Simulation summary

Task: estimate the GLLB-SC result for cubic perovskite barium zirconate (-3% biaxial strain in the (110) plane, other dimensions held) (remark: doubtful).
Answer: directional harmonic mean hole mass ⟨1/m<sub>h</sub>*⟩⁻¹ 1.397 m0

Q: What does GGA-PBEsol give for PbZnS<sub>2</sub>O<sub>8</sub> [P-3, trigonal]?
A: The directional harmonic mean hole mass ⟨1/m<sub>h</sub>*⟩⁻¹ is 2.287 m0, the G<sub>VRH</sub> is 28.89 GPa, the VRH Young's modulus is 71.99 GPa, the C11 is 81.62 GPa and the C12 is 15.08 GPa.

Q: What does DFT-LDA give for Au<sub>2</sub>SiSe<sub>3</sub> [Cc, monoclinic] (remark: doubtful)?
A: The directional harmonic mean hole mass ⟨1/m<sub>h</sub>*⟩⁻¹ is 0.615 m0.

Q: What does DFT-LDA give for CsCl-type calcium selenide?
A: The directional harmonic mean hole mass ⟨1/m<sub>h</sub>*⟩⁻¹ is 0.281 m0.

Task: estimate the MS-B86bl result for In<sub>4</sub>Ga<sub>2</sub>Se<sub>5</sub>S [P3m1, trigonal] (at 2 GPa).
Answer: directional harmonic mean hole mass ⟨1/m<sub>h</sub>*⟩⁻¹ 0.222 m0

Q: What does r2SCAN+rVV10 give for Lu<sub>2</sub>Cu<sub>2</sub>SrPbTe<sub>6</sub> [Amm2, orthorhombic]?
A: The directional harmonic mean hole mass ⟨1/m<sub>h</sub>*⟩⁻¹ is 0.664 m0.

Q: What does SCAN give for In2SnS5 [P1]?
A: The directional harmonic mean hole mass ⟨1/m<sub>h</sub>*⟩⁻¹ is 0.929 m0.

Q: What does LMBJ give for CaBi<sub>2</sub>SnO<sub>6</sub> [R3, rhombohedral] (remark: doubtful)?
A: The directional harmonic mean hole mass ⟨1/m<sub>h</sub>*⟩⁻¹ is 7.672 m0.